Calculated properties

With DFT (LDA), we obtain for a sheet of Sn2BiNbO6 [R3] (1 layer) (remark: doubtful: it includes the strain energy of another functional's geometry) a formation energy per atom of -1.86 eV per atom.

With HSE06@PBE, we obtain for the (010) surface of InGaS3 [Cm] (3.8 Å film) a VBM depth below vacuum of 6.49 eV.

Calculations on Zn2SnSiO6 [R3] with HSE06@PBE yield a theoretical energy gap of 3.67 eV.

When PbTe (Fm-3m) is measured, a = 6.45 Å (286 K) and the density is 8.2 g/cm³ (altaite, specific gravity). With DFT-PBEsol, we obtain for B1 PbTe an a-axis lattice constant of 6.435 angstrom, a crystallographic density D_x of 8.346 g cm⁻³, a mean NN distance of 3.217 angstrom and an average bond length from Te to its 6 closest atoms of 3.217 angstrom.

With DFT (r2SCAN), we obtain for neutral Zr on the Al site in Zr2AlC MAX phase [P6_3/mmc] (supercell size: 32 atoms) a density of electronic states g(E) within roughly 0.4 eV on either side of the Fermi level of 0.448 states/eV per atom.

With HSE06@PBE, we obtain for PbSn2O3 [Pmmn] a theoretical minimum direct band gap of 2.775 eV.

Calculations on In3Ga3P2Sb4 [Cm] with DFT-PBE yield a theoretical energy gap of 0.00 eV.

Calculations on the (010) surface of B3SbAs2 [Imm2] (20.9 Å film) with SCAN (remark: doubtful: it includes the strain energy of another functional's geometry) yield a γ_surf of 1.66 J/m².

Calculations on a sheet of InGaS2 [R3m] (4 layers) with PBE+D3(BJ) (remark: doubtful) yield a conduction band minimum below the vacuum level of 4.32 eV.

With SevenNet-0 (machine-learned potential), we obtain for Co3NiPd4 [R-3m] an incompressibility of 165 GPa.

Calculations on W replacing Mo (site 1 of 2) in MoN [P6_3/mmc] (W doping level: 25%) with WC yield a density of electronic states g(E) within roughly 0.4 eV on either side of the Fermi level of 0.391 states/eV per atom.

Calculations on YScNb2O8 [P2] with DFT-PBEsol yield a mean atomic volume of 11.6 Å³ per atom.